First-principles data

Within r2SCAN+rVV10, a neutral vacant S site (next to 3 La and 3 Y) in La₃Y₅S₈ (R3̄m) (32-atom cell, from the pure elements) is found to have a formation enthalpy of 5.06 eV.

Within AM05, TaW2Mo5 (I4/mmm) is found to have a density of states within about 0.4 eV of the Fermi energy of 0.499 states/eV per atom.

A B atom occupying an Al lattice site (site 6 of 6) in Al₆PAsSb₄ (P1) (1 in 24) was studied in DFT (r2SCAN), where its substitutional energy equals 2.52 eV.

Within BLYP, the (010) surface of Fe2Pt3 (Fdd2) (9.7 Å film) (remark: doubtful: it includes the strain energy of another functional's geometry) is found to have a γ_surf of 1.39 J m⁻².

Within hybrid DFT (HSE06), a Ca atom occupying a Na lattice site in NaAg₃HfS₄ (P4̄3m) (1 in 4) is found to have a computed maximum bandgap in the neighbourhood of the Fermi energy of 2.268 eV and a computed energy of the lowest unoccupied state relative to the highest occupied state of 0.000 eV.

The (110) facet of TaMn (Pm3̄m) (6.4 Å film) was studied in DFT (r2SCAN), where its density of states within about 0.2 eV of the Fermi energy equals 0.745 states/eV per atom, its DOS spin polarization near E_F equals -37.22 % and its largest local magnetic moment (spin contribution) equals 2.749 μB.

Within hybrid DFT (HSE06), the (100) facet of InAl₂As₃ (Pmn2₁) (6.2 Å film) is found to have a mean distance to the closest neighbouring atom of 2.473 angstrom, a z_max − z_min of the slab's atomic positions of 4.816 angstrom and a shortest interatomic contact of 2.422 angstrom.

A thin (110)-oriented layer of WTiO₄ (about 7 Å thick ({100} on the underlying tetragonal axes)) was studied in DFT (r2SCAN), where its computed E_gap equals 0.00 eV.